Simulation summary

With PET-OMat-S (machine-learned potential), we obtain for Sn₂SiC (P3m1, trigonal) a volume per atom of 22.0 Å3/atom.

Calculations on ReMoS₃Te (P3m1, trigonal) (at 1.5 GPa) with r2SCAN+D3(BJ) yield a ΔV/V of -2.768 %.

Calculations on Ru₂CoAl₃ (Cmmm, orthorhombic) with GGA-PBEsol yield a B_0 of 209 GPa.

With r²SCAN, we obtain for KRbSiF₂Cl₄ (Cm, monoclinic) a maximum zone-centre vibrational frequency of the computational cell of 841.3 1/cm and a Rb₂SiF₂Cl₄–K₂SiF₂Cl₄ mixing energy (C2/m endmembers as reference) of 2.996 meV atom⁻¹.

With GGA-PBEsol, we obtain for La4Y2SnSiC2 (I4/mmm) a transverse wave speed c_T in a polycrystalline solid of 2.811 km/s and a Debye temperature derived from elastic moduli of 316.2 K.

With PET-OMAD-S (machine-learned potential), we obtain for BaPdCuGa (R3m, rhombohedral) (-3% (0001) biaxial strain) (remark: without LO-TO splitting) a top zone-centre optical mode of 235 1/cm.

Calculations on CaPtZnAl₂ (I4mm, tetragonal) with AM05+SOC (remark: doubtful: it includes the strain energy of another functional's geometry) yield a formation enthalpy of -0.58 eV per atom.

With DD-PBE0, we obtain for MgZn₂S₃ (P6₃mc, hexagonal) a calculated energy gap of 3.96 eV.